CsTlTe (P3m1) by PBEsol => static relative permittivity 11.1
ZnMg4S3Se2 (R3m), +0.5% (0001) biaxial strain by r2SCAN => static relative permittivity 7.0
Mg3Al2Se6 (R3) by PBEsol => static relative permittivity 8.1
Ba6S5Te (C2/m), under +6.75% shear between [001] and [010] by PBEsol => static relative permittivity 17.2
MgZnSSe (P-4m2), +3% biaxial strain in the (001) plane, other dimensions held by r2SCAN+D4 => static relative permittivity 8.4
Ca3AlGa2Si2NbO14 (C2) by r2SCAN => static relative permittivity 20.2
BeCdO2 (Pmn21) by PBEsol+D3(BJ)-ATM => static relative permittivity 12.3
SnLa2SrO6 (R-3), under uniaxial strain of -4.5% in the [11-20] direction, other dimensions fixed by PBEsol => static relative permittivity 21.8